Simulation summary

| Compound | Symmetry | Case | Method | Calculated band gap [eV] |
|---|---|---|---|---|
| In2GaAs3 | C2/m | -1% biaxial strain in the (001) plane | r2SCAN meta-GGA | 0.00 |